Calculated properties

| compound | space group | case | theory | result |
|---|---|---|---|---|
| EuZnGa2 | Cmcm | - | PBEsol | average DOS within approximately ±0.2 eV of the Fermi level 0.996 states/eV per atom; spin polarisation of the electronic states near the Fermi level 65.93 %; largest atomic spin magnetic moment 6.522 μB |
| Nb7Ru | Im-3m | under uniaxial strain of +4.5% in the [001] direction, other dimensions fixed | r2SCAN | nearest-neighbor distance averaged over all atoms 2.863 Å; shortest Ru–neighbor distance in the first coordination shell 2.863 Å; maximum first-shell bond length around ruthenium 2.863 Å |
| C4H4BI3N2 | P-1 | - | HSE06+D3(BJ) | conduction-band effective mass 3.52 m_0 |
| ordered Ta0.5Nb0.5S2 | R3m | - | optB86b-vdW | average DOS within approximately ±0.2 eV of the Fermi level 0.634 states/eV per atom |
| ZrFeCo4 | F-43m | (001) in-plane biaxial strain of -2.4% | LDA | mean atomic volume 12 Å3/atom |
| TaRu8 | I4/mmm | +1% uniaxial strain along [001], other dimensions held | r2SCAN | nearest-neighbor distance averaged over all atoms 2.650 Å; shortest Ta–neighbor distance in the first coordination shell 2.752 Å; maximum first-shell bond length around tantalum 2.771 Å |
| Cs3TaSeTe3 | R3m | - | PBEsol | lowest optical phonon frequency at Γ (imaginary shown as negative) 28.69 cm-1 |
| NbIr3 | P6_3/mmc | - | HSE06 | bulk modulus B 357 GPa |